1. the aqueous conversion of [Fe(C6H6O7)(H2O)4]⁺ (octahedral, sextet, ligand bound by 1 alcohol O and 1 carboxyl O, protonated at carboxyl O ×2) to [Fe(C6H7O7)(OH)(H2O)4]⁺ (octahedral, sextet, ligand bound by 1 carboxyl O, protonated at alcohol O and carboxyl O ×2), balanced by liquid water; ligand, in any protonation state: citrate: ωB97M-V/SMD//B3LYP-D4 with 12 explicit outer waters and a learned potential's vibrations (remark: not checked against measurements; unsure by about 10 kJ/mol) standard Gibbs free energy change at 25 °C 17.0 kJ mol⁻¹
2. reduced-density amorphous InGaZnO₄ (ρ = 5.53 g cm⁻³), Zn atom (bonded to 4 O at 1.90 to 2.05 Å), non-defective cell, melt-quench realization 4: r2SCAN with semicore states (remark: such values missed their lab check; a learned potential made the glass) zinc-67 quadrupolar coupling C_Q 23.8 MHz
3. vacuum-separated HfO₂ (101) slab containing 6 cation planes and constructed from the tetragonal structure (space group P42/nmc), Miller indices referred to a 3.6 × 3.6 × 5.2 Å cell, 2 H₂O adsorbed per 45 Å² surface cell on each side: r2SCAN+rVV10 (remark: not checked against measurements; sensitive to the arrangement of H) absolute electrostatic potential energy difference between the vacuum regions on either side of the slab 0.08 eV, ionisation potential shift relative to the clean slab (measured from the bulk valence band maximum, averaged over the two faces) -0.18 eV
4. CH₂C/Rh(111) adsorption system: rev-vdW-DF2 net Bader charge of the adsorbate -0.29 e, ΔWF on adsorption, 1.01 nm² per adsorbate -0.30 eV, upper end of the adsorbate's harmonic vibrational spectrum 3081 cm-1
5. elementary step HCOOH* + F* → HCOO* + HF* on Ru(0001): RPBE//rev-vdW-DF2 (remark: a lower minimum lies just before the saddle; the top lies below the separated reactants or products) transition-state energy relative to the separately adsorbed reactants -0.06 eV
6. Mo(110), with half a layer of O in threefold hollows (2×1), reaction Ru(dmbd)(CO)3 → Ru(dmbd)(CO)2* + CO* (Ru(dmbd)(CO)3 = tricarbonyl(2,3-dimethylbutadiene)ruthenium), 1.12 nm² cell, gas at 10 Pa: transition-state theory on rev-vdW-DF2//r2SCAN+rVV10 (remark: this method missed its lab check on sticking probabilities; includes a rearrangement of the surface) E_a(from adsorbed state, 250 °C) in the Arrhenius rate law 0.24 eV, log10(k/s⁻¹) from the adsorbed state at 250 °C 10.9, log10(r_fwd / s⁻¹) per site at 250 °C, reverse reaction neglected 4.1
7. Ru self-diffusion along the coincidence interface of Ru(0001) with Si-terminated 3C-SiC(111), domain-matched at 4:3 surface unit cells, 30° twist, SiC carrying strains of 1.4% and 1.4%: RPBE (remark: the same calculation in r2SCAN missed its lab check; an idealized interface) activation energy for Ru vacancy migration along [21̄1̄0] 1.52 eV, activation energy for Ru vacancy migration along [011̄0] 1.52 eV, ruthenium self-interstitial migration barrier, [21̄1̄0] direction 1.03 eV, ruthenium self-interstitial migration barrier, [011̄0] direction 1.03 eV
8. gas-phase dissociative ionization e⁻ + SnH(OMe)3 → Sn(OMe)3⁺ + H + 2 e⁻: r2SCAN-D4//ωB97X-D3(BJ) (remark: not checked against measurements) thermodynamic energy threshold E_thr at 0 K 10.43 eV
9. CH₂NH/Ni(111) adsorption system: rev-vdW-DF2 (remark: this method missed its lab check) binding energy to the surface (negative if bound) -1.35 eV, energy of formation from CH₄(g), NH₃(g) and H₂(g) 1.06 eV
10. RuO₄ on the bare p(2×2)-reconstructed Ge(100) surface with buckled dimers, molecular adsorbate, areal density 0.78 nm⁻²: RPBE-D3//r2SCAN+rVV10 (remark: the same calculation in r2SCAN+rVV10 missed its lab check) ΔE_ads (negative means binding) -2.34 eV
11. gas-phase reaction HfCl3(OEt) → HfCl3(OH) + C2H4: transition-state theory on PBE0-D3(BJ) (remark: not checked against measurements) log10 of the high-pressure-limit unimolecular rate constant k∞ in s⁻¹ at 200 °C -15.0, log10 of the high-pressure-limit unimolecular rate constant k∞ in s⁻¹ at 300 °C -10.0, log10 of the high-pressure-limit unimolecular rate constant k∞ in s⁻¹ at 400 °C -6.4
12. amorphous In-Ga-Zn-O (In:Ga:Zn = 3:2:1), O atom (bonded to 2 In and 2 Zn; 3.39 Å from the defect) at an O vacancy holding one H (charge -1; as H on metal; the missing O was bonded to 2 In, 1 Ga and 1 Zn; nearest metals Ga at 2.1 Å, In at 2.1 Å, Zn at 2.4 Å, In at 2.5 Å and In at 3.6 Å): r²SCAN (remark: such values missed their lab check; a learned potential made the glass; metals trap two of the electrons, and in HSE06 such forms are almost never as stable as charge +1; includes a lasting rearrangement of the glass; the sign means little, as η is near 1) C_Q(¹⁷O) 1.45 MHz, electric field gradient asymmetry parameter 0.96
13. amorphous In-Ga-Zn-O (In:Ga:Zn = 3:1:1), Zn atom (neighbours O at 1.93, 1.97, 2.03 and 2.08 Å; H at 1.72 Å; nearest metal In at 3.02 Å; 1.72 Å from the defect) at interstitial H (charge 0; as H on metal; nearest metals Zn at 1.7 Å, In at 1.9 Å, In at 3.4 Å, In at 3.5 Å and Zn at 3.6 Å): r²SCAN (remark: a learned potential made the glass; the structure isn't a minimum in HSE06; the isotropic part lacks core polarization; this form is never the stable one in HSE06) zinc-67 isotropic hyperfine constant -61.8 MHz, principal value of A(⁶⁷Zn) with the smallest magnitude -42.6 MHz, intermediate-magnitude principal value of the ⁶⁷Zn hyperfine tensor -64.0 MHz, largest-magnitude ⁶⁷Zn A-tensor principal component -78.7 MHz
14. the reaction CNH2* → NH2* + C* on Ir(111): rev-vdW-DF2 (remark: this method missed its lab check) activation energy from the adsorbed reactant 1.80 eV
15. clean Si(001)-(2×1) surface, reaction GeH3SiH3(g) → GeH3* + SiH3* (dissociative adsorption; the two halves go to opposite ends of two neighbouring dimers) at whichever two nearby dimer atoms give the lowest path (bare Si and bare Si), 2.36 nm² surface cell: rev-vdW-DF2//r2SCAN+rVV10 (remark: r2SCAN+rVV10 missed its lab check on barriers; other bonds change too) activation energy with respect to the adsorbed reactant 0.45 eV, E_TS relative to separated reactants -0.23 eV, activation energy for the back reaction 2.85 eV, energetic span δE, max(E_j − E_i) with state j after state i 0.45 eV
16. polar Pca2₁ phase of ZrO₂ with 18.8 cat.% Sc and compensating vacancies on 4.69% of O sites, 0 GPa, one Zr₂₆Sc₆O₆₁ quasirandom supercell, lowest of the unconstrained ferroelectric switching paths found, 32 formula units: r²SCAN (remark: not checked against measurements; a more distorted form of the stress-free polar phase is lower) ΔE_sw (switching barrier) 14.0 meV per formula unit